| Compound | Space group | Case | Theory | Remark | Result |
|---|---|---|---|---|---|
| wurtzite cadmium selenide | - | I substitutional on Se (I(Se)), 12.5% I-doped | PBE | - | a-axis length 4.469 Å; lattice parameter c 7.320 Å; ⟨dNN⟩ (dopant site, 4-fold coordination) 3.068 Å; volume change per atom 6.059 % |
| Pb2Sn2S3O | - | sheet | HSE06@PBE | - | ionization potential 4.80 eV |
| In3P2Sb(100) surface | I-4m2 | d_slab = 6.5 Å | PBEsol | - | ionization potential 4.69 eV |
| ordered Cd0.4Zn0.6S(11-20) surface | R3m | d_slab = 3.9 Å | AM05 | - | calculated VBM–CBM gap 2.91 eV |
| Ba2LiInO4 | P4/mmm | - | PBEsol | - | a-axis length 4.175 Å; lattice parameter c 8.131 Å |
| ordered TiS1.5Se0.5 | P3m1 | - | GFN1-xTB (tight binding) | doubtful: it relaxed to a cell whose proportions differ from the given one's by over 8% | DOS within ~0.4 eV of EF 0.773 states/eV per atom |
| ordered Hf0.75Zr0.25O2 | Pmm2 | neutral vacant O site (Va(O)) (site 5 of 6), 24-atom supercell, referenced to the pure elements | SevenNet-l3i5 (machine-learned potential) | - | formation energy E_f 5.87 eV |
| Pt2Ga3 | P-3m1 | neutral Ga vacancy (11-fold site), 30-atom cell, Pt-rich | PBEsol | - | formation energy E_f 0.53 eV |
| Ti2Mo2CN3 | Imm2 | - | PBEsol | - | formation energy -0.99 eV per atom |
| Si3GeSn2 | P3m1 | - | PBE+D3 | doubtful | DOS within ~0.2 eV of EF 0.019 states/eV per atom |
| GaB3N3As | Cm | sheet, 1L | PBE+D3(BJ) | doubtful | ionization potential 3.34 eV |
| Re3S4Cl | P-1 | - | HSE06@PBE | - | calculated VBM–CBM gap 1.92 eV |
| B1 zirconium nitride | - | neutral interstitial N (N(i)), 32-atom supercell | PBEsol | - | DOS within ~0.4 eV of EF 0.309 states/eV per atom |
| Zr4TiCN4 | Immm | O substitutional on N (O(N)) (next to 2 Ti and 4 Zr), 12.5% O-doped | TPSS | - | DOS within ~0.4 eV of EF 0.334 states/eV per atom |
| GeSc2Te4 | I-4m2 | (100) surface, 5.9 Å film | PBE | - | ionization potential 5.00 eV |
| KInTe2 | I4/mcm | - | r2SCAN | doubtful: it includes the strain energy of another functional's geometry | formation energy -0.88 eV per atom |
| HfSnTeSSe2 | - | sheet | SevenNet-l3i5 (machine-learned potential) | - | alloy formation energy referenced to the corresponding HfSnS2Se2 and HfSnTe2Se2 sheets -4.345 meV per atom |
| Sc2InGa3Al6P12 | P1 | - | GFN1-xTB (tight binding) | - | volume per atom 21.7 Å³/atom |
| WSSe | Cm | neutral vacant W site (Va(W)) (next to 1 S and 5 Se), 24-atom supercell, referenced to the pure elements | PET-OMat-S+D3(BJ) (machine-learned potential) | - | formation energy E_f 4.70 eV |
| ordered Zr0.5Ti0.5Si(010) surface | Pmc2_1 | d_slab = 10.3 Å | PBEsol | - | surface formation energy 2.53 J m⁻² |
| titanium arsenide (TiAs) | P6_3/mmc | (11-20)-oriented surface, d_slab = 9.1 Å | PW91 | doubtful: it includes the strain energy of another functional's geometry | surface formation energy 1.40 J m⁻² |
| Pt3Si2 | Cmcm | - | PBE | - | formation energy -0.64 eV per atom |
| Bi2Sb2S3Te2Se | Cm | sheet, 2-layer-thick film | PBE+D3(BJ) | - | calculated VBM–CBM gap 0.36 eV |
| ordered Hf0.5Zr0.5C | P4/mmm | - | SevenNet-0 (machine-learned potential) | - | enthalpy of mixing ΔH_mix from the Fm-3m end members ZrC and HfC 1.044 meV per atom |